Computed values

We ran r2SCAN+rVV10 on C<sub>2</sub>H<sub>6</sub> on (1×1)-H/Ru(0001), H at fcc sites (molecular adsorbate, areal density 0.99 nm⁻²) and found that its shortest non-bonded adsorbate H to surface Ru distance is 3.09 Å, its largest Δd(C-H) on adsorption is 0.002 Å and its largest change in C-C bond length on adsorption is -0.001 Å.